First-principles data

## TaN (P-6m2), dissolved Pt, rich limits set by the pure elements or spontaneous vacancies, ignoring other compounds
RPBE on r²SCAN geometries results
remark: the same calculation in r2SCAN missed its lab check; this route is in doubt
equilibrium activation energy of diffusion by N vacancies, from its most stable site (Ta-rich): 7.98 eV
equilibrium activation energy of diffusion by N vacancies, from its most stable site (N-rich): 13.65 eV